Computed values

HSE run on ullmannite-type IrBiSe, (001) surface, 12.6 Å thin film finished: avg. NN distance r_NN = 2.527 Å, vertical distance between the film's topmost and bottommost nuclei = 11.19 Å, min. internuclear distance = 2.363 Å
r²SCAN run on GdSI, substitutional phosphorus impurity at the sulfur site in a sheet, substituted fraction x = 1/12 (remark: doubtful: the run may have ended in a false, metastable or unconverged electronic or spin state) finished: cell spin magnetic moment = 85 μ_B
GGA-PBEsol run on orthorhombic GeSi8C [Imm2], substitutional arsenic impurity at the silicon site (site 5 of 8), substituted fraction x = 1/40 finished: DOS within ~0.4 eV of E_F = 0.144 states/eV per atom
vdW-DF3-opt2 run on tetragonal ZrS [P4/nmm], substitutional magnesium impurity at the zirconium site, substituted fraction x = 1/16 (remark: doubtful: it includes the strain energy of another functional's geometry) finished: ΔE_sub = 0.83 eV
HSE06+D3 run on GaSBr [Pmn21], Pb substituting for Ga, 1 in 8 finished: lattice constant a = 3.751 Å, cell length b = 8.346 Å, c-axis lattice parameter = 5.354 Å, average of the 4 shortest interatomic distances from the doping site = 2.705 Å, per-atom volume change ΔV/V_0 = 4.797 %
GGA-PBEsol run on La2IrPd [P4/mmm], (110) surface, 7.6 Å film finished: specific surface energy = 0.93 J m⁻²
LAK run on tetragonal NaAlSi [P4/nmm] finished: DOS within ~0.4 eV of E_F = 0.094 states/eV per atom
HISS run on rhombohedral Y2Ni2Se [R-3m] finished: DOS within ~0.2 eV of E_F = 0.309 states/eV per atom, spin polarization near the Fermi level = 4.50 %, maximum local spin moment = 0.501 μ_B